Mo(C6H6)2 adsorbed on Si-terminated tetragonal MoSi2(112) precovered with 1.2 C6H6 per nm², 1.65 nm² cell by RPBE//rev-vdW-DF2 (remark: the same calculation in rev-vdW-DF2 missed its lab check on clean surfaces; an adsorbed state may be short-lived) => adsorption energy (negative values indicate binding) 0.61 eV, change in adsorption energy relative to the clean surface (positive = weaker binding) 0.43 eV
clean monoclinic HfO$_{2}$(001) surface, O atom (in C5HF6O2; bonded to C, and to 2 Hf of the surface) of reacted hexafluoroacetylacetone (enol) (split into C5HF6O2 (on Hf and O) and H (on O)), coverage 0.95 per nm² by HSE06 ΔSCF on r2SCAN+rVV10 geometries (remark: its lab check passed, but had no case like this; the surface is metastable, as it has a lower form; other products may be lower) => O 1s BE (vs. E$_{vac}$ of the adsorbate-free surface, one-point calibration to experiment) 537.28 eV, E$_{B}$(O 1s) − E$_{B}$(substrate O 1s) 1.23 eV
Si dangling bond with two Si and one O back bonds near the Si(001)/HfO$_{2}$ interface, 0.4 Å into the Si from interface 1, the upper (001) face of Si against HfO2, total charge 0, reaction: Si• + HCl → Si-Cl + H by LC-ωPBE (remark: one path at one site in one model; the released atom ends up bonded, not free; an end point may not be fully relaxed; the path dips below its end; the products have a lower arrangement; not checked against measurements) => energy change from the isolated neutral dangling bond and gaseous HCl to the final state 0.42 eV
pristine wurtzite ZnO(10$\bar{1}$0), surface Zn atom (bonded to 3 O, and to F of the adsorbate; level with the adsorbate-free surface's top heavy atom) beside intact adsorbed MoF6, coverage 0.75 per nm² by r2SCAN ΔSCF on r2SCAN+rVV10 geometries (remark: its lab check passed, but had no case like this; at best metastable, as a reacted form is lower; a bond of the surface opens) => E$_{B}$(Zn 2p3/2) − E$_{B}$(substrate Zn 2p3/2) 0.76 eV, initial-state contribution to the substrate-referenced zinc 2p3/2 binding-energy shift 0.47 eV, Zn 2p3/2 core-level shift from the substrate line (final-state part only) 0.29 eV
corundum (aluminum(III) oxide), point defect Rh$_{\mathrm{Al}}$, charge +2, spin 1, about C1 symmetry, nucleus: Al with 6 O at 1.81 to 2.03 Å, 2.88 Å from the atom with the most spin by r2SCAN on HSE06 geometries (remark: the isotropic part lacks core polarization) => ²⁷Al isotropic hyperfine coupling constant 4.87 MHz, ²⁷Al dipolar hyperfine coupling b (A$_{∥}$ = a$_{iso}$ + 2b) 1.10 MHz
H$_{2}$S-covered zinc-blende ZnS(110) (one molecule per topmost Zn, degree of dissociation into SH and H equal to 1/3), band of the Mo-O stretch of O bonded to Mo (the lower in wavenumber of 2 such; one mode per cell) at the reacting site after the step S-H* + MoO2Cl2 → S-MoO2Cl* + HCl, 1.2 nm² cell by r2SCAN+rVV10 (remark: not checked against measurements; the product may have lower forms) => infrared intensity per cell for polarization perpendicular to the surface 12 km/mol
Si (elemental silicon) (space group #227), Si-site Ir at a perfect (undissociated) screw dislocation, Burgers vector 1/2⟨110⟩, line along ⟨110⟩, core structure: glide set, reconstructed with a double period, one defect per 15.4 Å of line by r2SCAN (remark: this method missed its lab check) => dislocation binding energy for a Fermi level 0.21 eV above the valence band maximum, positive if attractive 0.47 eV, dislocation binding energy for a Fermi level 0.57 eV above the valence band maximum, positive if attractive 1.06 eV
amorphous HfSiO4, reaction Si-O + HCl → Si-Cl + H-O of one molecule with one Si-O bond, at one 1.62 Å bond picked as typical, with the attacked Si bonded to 4 O, and the leaving O to 2 Si at an angle of 138° to the bond, in the product by r2SCAN+rVV10 (remark: a learned potential made the glass; other bonds change too; the attacked bond doesn't fully break) => separation between the Si under attack and the departing O 2.00 angstrom, distance between the attacked Si and the Cl of the molecule 2.16 angstrom, internuclear distance r from the transferred H to the Cl of the attacking molecule 2.69 angstrom, O(leaving)–H(transferred) distance 0.98 angstrom
amorphous In-Zn mixed oxide with a molar In-to-Zn ratio of 1:2, O atom (bonded to 2 In and 2 Zn; 3.05 Å from the defect) at interstitial H (charge -1; as a hydroxyl; nearest metals Zn at 2.4 Å, Zn at 2.5 Å, In at 2.9 Å, Zn at 3.0 Å and In at 3.1 Å) by LAK on r2SCAN geometries (remark: such values missed their lab check; a learned potential made the glass; it may ionize in a larger cell; metals trap two of the electrons, and in HSE06 such forms are almost never as stable as charge +1; includes a lasting rearrangement of the glass) => NQCC C_Q for ¹⁷O -2.44 MHz
amorphous indium gallium zinc oxide with an atomic ratio of In:Ga:Zn = 10:1:1, In atom (bonded to 5 O; 3.73 Å from the defect) at an O vacancy with one H 3.1 Å away (charge -1; as H on metal; the missing O was bonded to 4 In; the metals nearest to the vacant site are In at 1.7 Å, In at 1.9 Å, In at 2.2 Å, In at 3.1 Å and In at 3.7 Å) by r2SCAN (remark: not checked against measurements; a learned potential made the glass; it may ionize in a larger cell; metals trap two of the electrons, and in HSE06 such forms are almost never as stable as charge +1; without the cell's charged background, about 0.2 eV higher per unit of positive charge; with the core hole its sign may differ) => initial-state In 1s binding energy relative to the average for indium in the defect-free film -0.08 eV, change in the atom's initial-state In 1s binding energy on introducing the defect -0.01 eV
wurtzite AlN (space group P63mc), Mg on Al's site next to a vacancy of N, charge +1, spin 1/2, about Cs symmetry, nucleus: N with 4 Al at 1.84 to 1.92 Å, 1.84 Å from the atom with the most spin, mean of 2 alike by PBEsol on HSE06 geometries => a$_{iso}$(¹⁴N) 4.07 MHz, dipolar hyperfine coupling T of ¹⁴N (A∥ = A$_{iso}$ + 2T) 1.22 MHz, ¹⁴N quadrupole coupling constant e²qQ/h 0.33 MHz, net unpaired spin inside the atomic Voronoi polyhedron 0.025 electrons
MoOBr$_{4}$(ads) → MoBr$_{4}$(ads) + O(ads) on Si-terminated Mo$_{5}$Si$_{3}$(110) by rev-vdW-DF2 (remark: this method missed its lab check; the barrier may be far too high, as the path may not begin at the reactant's lowest pose) => transition-state energy relative to the adsorbed reactant 0.82 eV, transition-state energy relative to the gas-phase reactant -3.04 eV
amorphous In-Ga-Zn oxide (In:Ga:Zn = 1:2:1), O atom (bonded to 2 In, 1 Ga and 1 Zn; 2.65 Å from the defect) at an O vacancy (charge 0; the missing O was bonded to 1 In and 2 Ga; nearest metals Ga at 1.5 Å, Ga at 1.6 Å, In at 2.3 Å, Zn at 2.9 Å and Zn at 2.9 Å) by HSE06 on r2SCAN geometries (remark: such values missed their lab check; a learned potential made the glass) => NQCC C_Q for ¹⁷O -3.07 MHz
Ti$_{3}$SiC$_{2}$ (titanium carbosilicide) (space group #194), vacancy-mediated Bi diffusion, on Si's site, paired with a vacancy of Si by r2SCAN (remark: this method missed its lab check) => diffusion activation energy at constant vacancy concentration 0.63 eV
gas-phase dissociative electron attachment e⁻ + Ge(hmds)(OH) → Ge(OH)⁻ + hmds, hmds: bis(trimethylsilyl)amido by r2SCAN-D4//ωB97X-D3(BJ) (remark: not checked against measurements) => 0 K thermochemical limit for the reaction 2.98 eV
4H-carborundum (space group #186), point defect Ta$_{\mathrm{C}}$, 4H polytype, quasi-cubic (k) C site, charge +3, Ta relaxed off the site, like an interstitial beside a vacancy, no free-carrier scattering, 1e20 defects/cm³ by PBEsol (partly with r2SCAN force constants) + T-matrix and Boltzmann transport (remark: the same calculation in r2SCAN missed its lab check on dopants that give free carriers; the defect's scattering is probably a little low; from a small supercell, whose images affect the defect strongly) => average rate of phonon scattering by defects at 2 THz from bond-stiffness changes alone 0.68 ns⁻¹, average rate of phonon scattering by defects at 3 THz from bond-stiffness changes alone 4.3 ns⁻¹, average rate of phonon scattering by defects at 4 THz from bond-stiffness changes alone 22 ns⁻¹, average rate of phonon scattering by defects at 6 THz from bond-stiffness changes alone 250 ns⁻¹, average rate of phonon scattering by defects at 8 THz from bond-stiffness changes alone 200 ns⁻¹, average rate of phonon scattering by defects at 12 THz from bond-stiffness changes alone 230 ns⁻¹
N$_{2}$H$_{4}$* dissociation to 2 NH$_{2}$* on the Mo(110) surface covered with 2.7 N(CH$_{3}$)$_{2}$ per nm², 1.12 nm² cell by rev-vdW-DF2 (remark: this method missed its lab check on clean surfaces' barriers) => transition-state energy relative to the adsorbed reactant 0.17 eV, reverse reaction barrier with respect to separately adsorbed products 3.13 eV, change in apparent activation energy relative to the clean surface, both measured from the gas phase 0.26 eV
InP (indium monophosphide) (space group #216), In_P at the P core of the 90° Shockley partial dislocation, Burgers vector 1/6⟨112⟩, line along ⟨110⟩, glide plane (111), core structure: glide set, with the double-period reconstruction, one defect per 16.7 Å of line by HSE06 on r2SCAN geometries (remark: not checked against measurements) => bulk defect level (0/-1) above E$_{v}$ 0.97 eV, bulk defect level (-1/-2) above E$_{v}$ 1.29 eV
the second intermediate in the aqueous cleavage of the Si-N bond of Si(CH3)2(NH2)-NHSiH3 (a cluster model of SiCN) by H3PO4 with H3O⁺, 3 further explicit waters, etchant at 1 mol/L, its parts already together, associative path; at this point: adduct by ωB97M-V/SMD//B3LYP-D4 => Si-N Wiberg bond order (bond to the leaving group) 0.41, IAO partial charge of the central Si 1.59 e, leaving N atom charge (IAO) -0.94 e, Wiberg bond index of the newly formed Si–O bond 0.62
hexagonal gallium mononitride, point defect Sr$_{\mathrm{Ga}}$, charge +1, spin 1, about Cs symmetry, nucleus: Ga with 4 N at 1.93 to 1.95 Å, 4.64 Å from the atom with the most spin, mean of 2 alike by PBEsol on HSE06 geometries => nuclear quadrupole coupling constant (NQCC) of gallium-69 -4.58 MHz, net unpaired spin inside the atomic Voronoi polyhedron 0.004 electrons
H-substituted TaSi$_{2}$(10$\bar{1}$2) (Si-terminated, one Si → H, site depth 1.9 Å), H sits at the side of the vacancy, whose formation is included by r2SCAN+rVV10 on rescaled rev-vdW-DF2 geometries (remark: the same calculation in rev-vdW-DF2 missed its lab check on pure metals; metastable, as a structure with a displaced host atom lies over 1 eV lower) => substitutional energy of H in place of Si (H from ½ H$_{2}$ gas, Si to bulk Si) 2.56 eV, energy change on moving the impurity to this site from an equivalent site 4.2 Å below the surface 0.10 eV
F on O's site in amorphous In2O3, at an O site originally bonded to In at 2.12 Å, In at 2.15 Å, In at 2.17 Å, In at 2.47 Å, Fermi level at the conduction band minimum, against ½F2 and ½O2 by DD-PBE0 (remark: a learned potential made the glass; not checked against measurements; one site in one model; includes a lasting rearrangement of the glass) => energy required to form the defect in charge state +1 -1.50 eV
the transition state of the gas-phase ligand exchange Ta(CH3O)5 + AlCl3 → Ta(CH3O)4Cl + Al(CH3O)Cl2, singlet path, step 1 of 2 by ωB97X-D3(BJ) => imag. freq. (abs. value) 42 1/cm, Hirshfeld group charge Q of the atoms originating from the first reactant 0.35 e
monoclinic ZrO2 (space group P21/c), Cl on O's site next to Mg on Zr's site, in its lowest form at each charge by HSE06 (remark: not checked against measurements) => lowest principal elastic dipole moment at charge -1 and E$_{F}$ = E$_{v}$ (positive sign: defect expands the lattice) 0.4 eV, intermediate principal value of the elastic dipole tensor (positive = expansive) for charge state -1, Fermi level at the VBM 12.9 eV, largest principal value of the elastic dipole tensor in charge state -1 with the Fermi level at the VBM (positive for lattice expansion) 16.7 eV
rutile tin(IV) oxide (space group #136), Zn$_{\mathrm{Sn}}$–Nb$_{\mathrm{Sn}}$ complex, charge +1, spin 1, about C1 symmetry, nucleus: Zn with 4 O at 1.93 to 2.22 Å, part of the defect, 2.32 Å from the atom with the most spin by PBEsol on HSE06 geometries (remark: not a gapped ground state in this method; the isotropic part lacks core polarization) => ⁶⁷Zn isotropic hyperfine interaction A$_{iso}$ -8.16 MHz, axial hyperfine parameter b(⁶⁷Zn) (where A∥ = a + 2b) 0.87 MHz
O interstitial near the amorphous HfO$_{2}$/amorphous In$_{3}$GaZn$_{2}$O$_{8}$ interface, 1.0 Å into the amorphous HfO2 from interface 1, bonded to 2 Hf + 1 O + 1 Zn at charge +2, bonded to 1 Hf + 1 In + 1 Zn at charge -2 by HSE06 (remark: one site in one model; the glass itself may hold the carrier; includes a wider rearrangement of the stack; the defect moves or rebonds away from this site; not converged with the cell's size; this method missed its lab check; includes rebonding) => ΔQ between the relaxed geometries of charge states +2 and +1 19.7 amu^½ Å
HF$_{2}$⁻-induced splitting of Ge(OH)F$_{2}$-OGe(OH)$_{3}$ (GeO$_{2}$ model cluster) at its Ge–O bond under aqueous conditions, 3 further explicit waters, etchant at 1 mol/L, associative path by LC-ωPBE-D3(BJ)/SMD//B3LYP-D4 (remark: this method missed its lab check; no saddle was found, so a constrained structure stands in for it) => ΔG‡(TS1) vs. separated reactants (Ge–O formation, 25 °C) 14.8 kJ/mol
h-BN (space group P63/mmc), vacancy of B, net spin 1 μB at charge -2 and 0 μB at charge -3, in a metastable form at charge -2 by r2SCAN (remark: an unsure charge correction) => mass-weighted atomic displacement between the relaxed -2 and -3 charge states 4.79 amu^½ Å, largest atomic displacement between the -2 and -3 charge states 0.85 angstrom
YCoSi$_{2}$ (space group #63), (010) top surface, current in that plane and perpendicular to [001], single crystal with fully diffuse surfaces by r2SCAN + a Boltzmann size-effect model (remark: not checked against measurements; its bulk resistivity comes from a calculation that missed its lab check) => film resistivity ρ at t = 5 nm, T = 295 K 25.7 μΩ cm, film resistivity ρ at t = 10 nm, T = 295 K 22.7 μΩ cm, film resistivity ρ at t = 20 nm, T = 295 K 21.4 μΩ cm
TiN(111) slab capped by a complete layer of NH in place of the next N plane, N atom (in C6H18N3Ti; bonded to 2 H and Ti) of the adsorbed product of the step N-Ti(NEtMe)3* + NH3 → N-Ti(NH2)(NEtMe)2* + HNEtMe (earlier: Ti(NEtMe)4 binds at N-H and loses NEtMe as HNEtMe), coverage 1.08 per nm² by r2SCAN ΔSCF on r2SCAN+rVV10 geometries (remark: not checked against measurements; an idealized termination; the product may have lower forms; the hole is probably overscreened in this small cell) => work-function-corrected N 1s binding energy shift vs. N with 3 bonded H neighbours in NH$_{3}$ vapour (Φ of the adsorbate-free surface added) -5.44 eV, final-state (FS) term of the N 1s CLS (ref. N bound to 3 H in NH$_{3}$ gas, adsorbate-free surface WF added) -3.80 eV
complex of Al(N(CH$_{3}$)$_{2}$)2(PH$_{2}$) with HN(CH$_{3}$)$_{2}$ formed in the gas-phase protolysis of Al(N(CH$_{3}$)$_{2}$)3 by PH$_{3}$, singlet by ωB97X-D3(BJ) => ΔS(298 K, 1 bar) relative to separated reactants -135.2 J/(mol K), Hirshfeld group charge Q of the atoms originating from the first reactant 0.09 e
Si3N4 on the polar faces of Al0.25Ga0.75N, N atom (bonded to 2 Al at 1.83 to 1.99 Å and 2 Ga at 1.90 to 1.91 Å; 4.6 Å from the defect's centre; 1.3 Å into the Al0.25Ga0.75N from the interface at the N face (000-1) of Al0.25Ga0.75N) at an N vacancy (charge +1; 5.8 Å into the Al0.25Ga0.75N from the interface at the N face (000-1) of Al0.25Ga0.75N) in a stack by HSE06 ΔSCF (remark: atoms' shifts narrowly missed their lab check; one small model of the interface) => change in the same atom's N 1s binding energy on introducing the defect 1.23 eV